DFT results

crystal  symmetry  functional  remark  energy of mixing from CdS and HgS in the P63mc structure [meV/atom]
monoclinic CdHgS2  Cm, no. 8  PBE  doubtful: it includes the strain energy of another functional's geometry  3.045
monoclinic CdHg3S4  Cm, no. 8  Stillinger-Weber (force field)  -  0.046